1. tetragonal BaNiS$_{2}$ (P4/nmm, #129), neutral S vacancy, under S-rich growth conditions, 2a site at x = 0.75, y = 0.25, z = 0: r2SCAN unrelaxed formation energy E$_{f}$ 2.23 eV, variation of the total magnetic moment 0.0 μ_B
2. β-lithium hexafluorotitanate(III), (310) surface, terminated by Li over Li$_{2}$F$_{3}$, 3 F, Li and LiF$_{2}$: r2SCAN+U calculated surface bandgap E$_{g}$ 1.81 eV